crystal	space group	theory	result
trigonal Cr8 Mo1 Ta3	P3m1, #156	r²SCAN	states at Fermi level with spin-orbit coupling 1.00 per eV per atom
monoclinic Mn1 Pt5	C2/m, #12	r²SCAN	states at Fermi level with spin-orbit coupling 1.02 per eV per atom; cohesive energy with spin-orbit coupling 5.13 eV/atom